HSE06 run on interfacial N dangling bond backed by two Ga and one Al, with F added, in Si3N4 on the polar faces of Al0.25Ga0.75N, 1.1 Å deep in Al0.25Ga0.75N, interface 2, N-face (000-1) Al0.25Ga0.75N/Si3N4 (remark: one site in one model; the site was built around H, so may be tight; a lower structure may be missing; not checked against measurements) finished: F trapping energy relative to the F interstitial 6.0 Å into Al0.25Ga0.75N (positive = bound), E_F at the gap center of Al0.25Ga0.75N = 1.01 eV